AgMg8Cd7Te16 (Pm) by r2SCAN -> energy of formation -0.76 eV per atom
Ni2BeSi (Pmn21) by r2SCAN -> shear modulus 74 GPa, Young's modulus 199 GPa
Y₂Sn₂Se₅ (P3̄m1) by r²SCAN+rVV10 -> net moment 0.00 μB per atom
Cs₂Li₂SeS (Pmma) by HSEsol -> energy of formation -1.32 eV per atom